DFT results

According to HSE06 with spin-orbit coupling, Ag3Al2ITe4 in I-4m2, No. 119 has an overall proportion of CBM spin polarization along one axis from HSE06 of 50 %, a valence-band-edge valley splitting calculated with HSE06 of 0.000 meV and an offset of the smallest direct gap above the band gap from the HSE06 hybrid functional with spin-orbit interaction of 0.00 eV. According to HSE06 with spin-orbit coupling, HeTeZn in F-43m, No. 216 has an overall proportion of CBM spin polarization along one axis from HSE06 of 33 %, a valence-band-edge valley splitting calculated with HSE06 of 0.000 meV and an offset of the smallest direct gap above the band gap from the HSE06 hybrid functional with spin-orbit interaction of 0.36 eV.